La8Sc8SbAsSe20Br2 in P1 / DD-RSH-CAM with spin-orbit coupling / calculated bandgap 2.0 eV
Ta$_{4}$Pt$_{2}$C$_{3}$ in P$\bar{3}$m1, No. 164 / r2SCAN / volume per atom 13 Å³ per atom